With r²SCAN, we obtain for Heᵢ migration in Pd (palladium) (space group Fm-3m) (at the highest saddle for diffusion in three dimensions, He next to 4 Pd) (remark: run without spin, though r2SCAN would give the crystal moments) a minimum He-Pd distance of 1.92 Å, a shortest distance from He to any Pd site of the undistorted host lattice of 1.65 Å and a helium hopping distance of 1.79 Å.